Computed values

Compound	Symmetry	Method	Formation energy from the elements [eV per atom]
La₂NiSnO₆	P2₁/c, no. 14	r2SCAN+U	-2.79
GdGe₂₆Si₂₆Bi	R3m, no. 160	r2SCAN	0.05
Cd₃₁MoTe₂₄Se₈	Cmm2, no. 35	r2SCAN+rVV10	-0.51
Rb₂CoWTe₂O₁₂	C2/m, no. 12	r2SCAN+U	-1.56